First-principles data

Within HSE06+D3(BJ), NbS6Ta2 (space group Cm) is found to have an electronic DOS in a window of about ±0.4 eV centered on the Fermi energy of 0.541 states/eV per atom, a highest Γ-point phonon frequency of the simulation cell of 420.8 cm^-1 and a ΔE_mix vs. R3m TaS2 and R3m NbS2 of -1.155 meV per atom.